| Crystal | Symmetry | System | Method | Remark | Distance from the B atom to its nearest neighbour, O (charge +3) [Å] |
|---|---|---|---|---|---|
| ordered inverse spinel zinc orthostannate | #91 | Bᵢ | HSE06 hybrid DFT | this charge state isn't settled | 1.39 |